Simulation summary

WC run on InAlSbBi [R3m], (11-20) surface, t_film = 9.2 Å finished: electron affinity = 3.92 eV
rSCAN run on CsK3Cl4 [Pm-3m] (remark: doubtful: it includes the strain energy of another functional's geometry) finished: energy of mixing from KCl and CsCl in the Fm-3m structure = 42.55 meV/atom
revPBE run on SiGe5C6 [P31m] (remark: doubtful: it includes the strain energy of another functional's geometry) finished: energy of mixing from GeC and SiC in the P-6m2 structure = 2.047 meV/atom
DFT-PBE run on Na2ZnGeO4 [C2/m], Cu_Zn, 1 of 4 replaced finished: net spin moment of the cell = 1 μB, largest spin moment on one atom = 0.578 μB
DFT-PBE run on Au3In2Bi [C2/m], (010) surface, t_film = 8.1 Å finished: surface energy = 0.26 J/m2
MS2 run on PbGeSSe [Pmn21], (100) surface, 8.0 Å film finished: ionization energy = 4.78 eV
DFT (LDA) run on FeC2N2Te2 [C2/m], isolated sheet, 2 monolayers (remark: doubtful) finished: cleavage energy = 0.17 J/m2
revTPSS run on chalcopyrite CdGeAs2 [I-42d], (110) surface, 8.4 Å film finished: electron affinity = 4.34 eV
MACE-MPA-0 (machine-learned potential) run on Mg5S4Te [R-3m], (11-20) surface, t_film = 5.7 Å finished: surface energy = 0.70 J/m2
DFT-PBE run on Li2TaNbO6 [R3], Vac_Ta[0], 40 atoms per supercell finished: mean outward shift of the defect site's first shell of neighbours = 0.306 Å, largest shift of a host atom = 0.682 Å
PBE+D3 run on BaSeS [Cc] finished: transverse speed of sound in a polycrystal = 1.694 km/s, elastic Debye temperature = 179.6 K
DFT-HSE06 run on MoS2, isolated sheet finished: computed widest gap near the Fermi level = 2.209 eV, computed gap between filled and empty levels = 2.209 eV
PET-OMat-S (machine-learned potential) run on BiSb3Se2Te4 [Cm], (010) surface, t_film = 6.3 Å finished: surface energy = 0.27 J/m2
DFT-PBE run on OsFeNi6 [C2/m], Fe_Os[0], supercell size: 32 atoms, reference: pure elements finished: formation energy = -0.69 eV
DFT (LDA) run on Nb2Cr2CN [P4mm], W_Nb (next to 4 C and 1 N), 1 of 8 replaced finished: density of states within about 0.4 eV of the Fermi level = 0.445 states/eV per atom
DFT-r2SCAN run on YTaO4 [I-4m2], Vac_O[0] (next to 2 Ta), 30 atoms per supercell finished: net spin moment of the cell = 0.000 μB, largest spin moment on one atom = 0.000 μB